[r²SCAN] orthorhombic ZnSiN2 (space group Pna21), neutral N vacancy, N-rich: defect formation energy = 5.4 eV
[r²SCAN] cubic dysprosium oxide, V_O[0] center, O-rich chemical potentials: defect formation energy = 7.1 eV
[r²SCAN] AgScSnSe₄ (space group Imma, No. 74), V_Ag[0] center, Ag-rich chemical potentials: defect formation energy = 1.0 eV
[r²SCAN] chalcopyrite copper iron sulfide, V_Cu[0] center, Cu-rich chemical potentials: defect formation energy = 1.2 eV
[HSE] InSiAsO6 (space group P312), neutral O vacancy, O-rich: defect formation energy = 4.4 eV
[r2SCAN+U] BaLaCuTiO6 (space group Pma2), neutral O vacancy, O-rich: defect formation energy = 0.8 eV
[r2SCAN+rVV10] Na₂Sr₂HgPo₂Te (space group R3̄m, No. 166), V_Te[0] center, Te-rich chemical potentials: defect formation energy = 4.7 eV
[r²SCAN] Ca₁₅Ge₉O₃₂ (space group P1, No. 1), V_Ge[0] center, Ge-rich chemical potentials: defect formation energy = -0.2 eV
[r²SCAN] YIrZn (space group Pnma, No. 62), V_Zn[0] center, Zn-rich chemical potentials: defect formation energy = 1.8 eV
[r²SCAN] KSr₇Ir₄Ta₄O₂₄ (space group P4̄, No. 81), V_O[0] center, O-rich chemical potentials: defect formation energy = 4.3 eV
[r²SCAN] Al₅O₆(AsO₄) (space group Pmn2₁, No. 31), V_O[0] center, O-rich chemical potentials: defect formation energy = 2.4 eV
[r²SCAN] ZnThSe₃ (space group Cmcm, No. 63), V_Se[0] center, Se-rich chemical potentials: defect formation energy = 3.0 eV
[r²SCAN] Bi₄Co₆O₁₉ (space group I23, No. 197), V_O[0] center, O-rich chemical potentials: defect formation energy = 0.0 eV
[r²SCAN] UZr₂C₃ (space group C2/m, No. 12), V_C[0] center, C-rich chemical potentials: defect formation energy = 1.9 eV
[r2SCAN+rVV10] Cu₃AsTe₄ (space group I4̄2m, No. 121), V_Cu[0] center, Cu-rich chemical potentials: defect formation energy = 0.3 eV